Simulation summary

Formula; Space group; Method; Calculated band gap Eg [eV]
Tl₂ZnSnSe₄; No. 121; HSE12; 1.3
KSrGeO3F; P-6m2; B3LYP; 4.7